Calculated properties

| formula | symmetry | case | functional | remark | result |
|---|---|---|---|---|---|
| tetragonal Hf2GaSb3 | P-4m2, No. 115 | (001) face | the study of adsorption in HSE06+D4 (starting from r2SCAN's structures) | - | adsorption energy of H by HSE06+D4 -0.08 eV |
| monoclinic Ag2MgSiS4 | Pc, No. 7 | (010) face, slab: large | the study of adsorption in HSE06+D4 (starting from r2SCAN's structures) | at this coverage | adsorption energy of H by HSE06+D4 1.42 eV |
| orthorhombic Ag6AuSn | Pmm2, No. 25 | (100) face | the study of adsorption in HSE06+D4 (starting from r2SCAN+rVV10's structures) | - | adsorption energy of H by HSE06+D4 0.03 eV |
| orthorhombic TiSnS3 | Pnma, No. 62 | (001) face, slab: large | the study of adsorption in HSE06+D4 (starting from r2SCAN+rVV10's structures) | - | adsorption energy of H by HSE06+D4 0.17 eV |
| Pd3Ge | I4/mcm | (101) surface | the study of adsorption in HSE06+D4 (starting from r2SCAN's structures) | - | adsorption energy of H by HSE06+D4 -0.69 eV; adsorption energy of S by HSE06+D4 -1.02 eV; adsorption energy of H less that of S by HSE06+D4 0.33 eV |
| tetragonal CsZn4As3 | P4/mmm, No. 123 | (001) face | the study of adsorption in HSE06+D4 (starting from r2SCAN's structures) | at this coverage | adsorption energy of H by HSE06+D4 1.59 eV; adsorption energy of H less that of CO by HSE06+D4 1.82 eV |
| cubic Ag3Zn4F12 | Im-3, No. 204 | (110) face | the study of adsorption in HSE06+D4 (starting from r2SCAN+rVV10's structures) | - | adsorption energy of H by HSE06+D4 -1.85 eV |
| Rh5Al2As | Pbam | (201) surface | the study of adsorption in HSE06+D4 (starting from r2SCAN's structures) | - | adsorption energy of H by HSE06+D4 -0.99 eV; adsorption energy of CO by HSE06+D4 -2.44 eV; adsorption energy of H less that of CO by HSE06+D4 1.45 eV |
| HfSe2Br2 | C2/m | (001) surface | the study of adsorption in HSE06+D4 (starting from r2SCAN+rVV10's structures) | - | adsorption energy of H by HSE06+D4 0.97 eV |
| tetragonal PdCu4 | P42/m, No. 84 | (122) face | the study of adsorption in HSE06+D4 (starting from r2SCAN's structures) | - | adsorption energy of H by HSE06+D4 -0.45 eV; adsorption energy of CO by HSE06+D4 -1.40 eV; adsorption energy of H less that of CO by HSE06+D4 0.96 eV |
| monoclinic La2IrGa | P21/m, No. 11 | (10-1) face | the study of adsorption in HSE06+D4 (starting from r2SCAN's structures) | - | adsorption energy of H by HSE06+D4 -0.98 eV; adsorption energy of S by HSE06+D4 -3.47 eV; adsorption energy of H less that of S by HSE06+D4 2.49 eV |
| orthorhombic ScTi4N6 | Cmcm, No. 63 | (130) face | the study of adsorption in HSE06+D4 (starting from r2SCAN's structures) | - | adsorption energy of H by HSE06+D4 -0.65 eV |
| monoclinic Nb2S | C2/m, No. 12 | (001) face | the study of adsorption in HSE06+D4 (starting from r2SCAN's structures) | - | adsorption energy of H by HSE06+D4 -0.54 eV |
| trigonal Mg2ZnO3 | P-3m1, No. 164 | (10-12) face | the study of adsorption in HSE06+D4 (starting from r2SCAN's structures) | at this coverage | adsorption energy of H by HSE06+D4 1.384 eV |
| tetragonal Zr4AlGe7 | I-4m2, No. 119 | (116) face | the study of adsorption in HSE06+D4 (starting from r2SCAN's structures) | - | adsorption energy of H by HSE06+D4 -0.52 eV; adsorption energy of OH by HSE06+D4 -1.666 eV; adsorption energy of H less that of OH by HSE06+D4 1.14 eV |
| NiIrSi | Pnma | (210) surface | the study of adsorption in HSE06+D4 (starting from r2SCAN's structures) | - | adsorption energy of H by HSE06+D4 -0.83 eV; adsorption energy of CO by HSE06+D4 -2.427 eV; adsorption energy of H less that of CO by HSE06+D4 1.60 eV |